Y2PdIn8 [P4/mmm, #123] was studied in DFT-r2SCAN, where its density of electronic states g(E) within roughly 0.4 eV on either side of the Fermi level equals 0.342 states/eV per atom.
A C_N center (site 1 of 2) in HfNb4MoN6 [R3, #146] (16.7% C doping) was studied in DFT-HSE06, where its density of electronic states g(E) within roughly 0.4 eV on either side of the Fermi level equals 0.220 states/eV per atom.
Ge9Si2C [P3m1, #156] was studied in GFN1-xTB (tight binding), where its density of electronic states g(E) within roughly 0.4 eV on either side of the Fermi level equals 0.153 states/eV per atom.
PdNi2Sn [P4/mmm] was studied in DFT-HSE06, where its density of electronic states g(E) within roughly 0.4 eV on either side of the Fermi level equals 0.453 states/eV per atom, its Hill shear modulus equals 73.33 GPa, its VRH Young's modulus equals 192.8 GPa, its C11 equals 252.7 GPa, its C12 equals 138.6 GPa and its C13 equals 136.1 GPa.
Within r²SCAN+SOC, a P_C center in Sr2IrAuC [P4/mmm, #123] (1 out of 6) is found to have a density of electronic states g(E) within roughly 0.4 eV on either side of the Fermi level of 0.334 states/eV per atom.
A neutral Al_Pt center in Mo3Co2PtAl2 [Pm, #6] (32-atom supercell) was studied in HLE17, where its density of electronic states g(E) within roughly 0.4 eV on either side of the Fermi level equals 0.795 states/eV per atom, its spin polarisation near the Fermi level equals -20.55 %, its total magnetization of the cell equals 12.83 Bohr magnetons and its max. atomic spin moment ms equals 1.445 Bohr magnetons.
Within DFT-PBEsol, V3Mn4Ga [Pmmm] is found to have a density of electronic states g(E) within roughly 0.4 eV on either side of the Fermi level of 0.657 states/eV per atom, a spin polarisation near the Fermi level of -41.66 % and a max. atomic spin moment ms of 0.902 Bohr magnetons.
Within BEEF-vdW, CaNi3Si2 [P6/mmm, #191] is found to have a density of electronic states g(E) within roughly 0.4 eV on either side of the Fermi level of 0.561 states/eV per atom.
A neutral V_Se center in La4As3Se [P2/c, #13] (32-atom supercell) was studied in DFT-PBEsol, where its density of electronic states g(E) within roughly 0.4 eV on either side of the Fermi level equals 0.389 states/eV per atom.
Zr2CuTe4 [Fd-3m, #227] was studied in HSE03, where its density of electronic states g(E) within roughly 0.4 eV on either side of the Fermi level equals 0.418 states/eV per atom.
Within DFT (LDA), Ni11SbGe4S16 [I-4m2, #119] is found to have a density of electronic states g(E) within roughly 0.4 eV on either side of the Fermi level of 0.728 states/eV per atom.
Within r²SCAN+SOC, a neutral V_Mo center (site 1 of 3) in WMo5N6 [R32, #155] (48-atom supercell) is found to have a density of electronic states g(E) within roughly 0.4 eV on either side of the Fermi level of 0.493 states/eV per atom.